Calculated properties

1. bare Al(111), surface Al atom (bonded to 9 Al, and to Ga of the adsorbate; 0.1 Å above the adsorbate-free surface's top heavy atom; one of 3 alike) beside reacted GaEt3 (split into C4H10Ga (on Al) and C2H5 (on Al)), coverage 0.91 per nm²: r2SCAN on r2SCAN+rVV10 geometries (remark: other products may be lower) net Bader charge of the aluminum atom in the ground state 0.21 e, Bader atomic charge q(Al) in the core-hole final state, hole charge counted -1.27 e, initial-state ΔBE(Al 2p3/2) range across like atoms (max − min) 0.24 eV
2. Al1 N1, Ca replacing Al complexed with a N-site vacancy, in the q = -2 charge state: r2SCAN (remark: the vacancy's electrons may be shared out unevenly) Bader charge of one Al atom 2.2 Å from the defect center 2.05 e, Bader charge of one Al atom 2.3 Å from the defect center (lower value of the 2 types at that distance) 1.19 e, Bader charge on a single Al atom at 2.3 Å from the defect centre, the higher of 2 distinct values there 1.26 e, N Bader charge (mean of 3 atoms, 2.7 Å from defect centre) -2.32 e, Bader charge of one N atom 2.9 Å from the defect center -2.42 e, Bader charge of one Al atom 2.9 Å from the defect center 2.38 e
3. α-Al2O3 (R-3c), C on O's site next to F on O's site, charge -3: r2SCAN (remark: leaves out electrons in basins with no nucleus) Bader charge of one Al atom 3.6 Å from the defect center 2.47 e